Computed values

r²SCAN+rVV10 gives a free-standing (001) film of 6 cation layers cut from antipolar orthorhombic (Pbca) ZrO2 (indexed on a 10.1 × 5.3 × 5.1 Å cell, in-plane lattice relaxed, with areas as cut, bare) (remark: not checked against measurements) a surface energy (mean of both faces) of 2.0 J/m2, an energy relative to the bulk monoclinic (P21/c) phase of 577.6 meV per cation, an energy of the crystal that it was cut from relative to the bulk monoclinic (P21/c) phase of 21.0 meV per cation and a magnitude of the difference between its faces' vacuum levels of 0.00 eV.

LDA on r²SCAN+rVV10 geometries gives a free-standing (110) film of 8 cation layers cut from polar orthorhombic (Pca21) HfO2 (polar axis c, with 2 × (O replaced by 2 F) on each face per 36 Å² cell) (remark: not checked against measurements) a surface energy (mean of both faces, relative to the crystal and free HF and H2O at 0 K) of -0.4 J/m2, an energy relative to the bulk monoclinic (P21/c) phase and free HF and H2O at 0 K of -58.9 meV per cation, an energy of the crystal that it was cut from relative to the bulk monoclinic (P21/c) phase of 48.6 meV per cation, an energy change from the bare film (per O replaced by 2 F, taking up HF and giving off H2O, negative if favorable) of -2.562 eV and a magnitude of the difference between its faces' vacuum levels of 0.01 eV.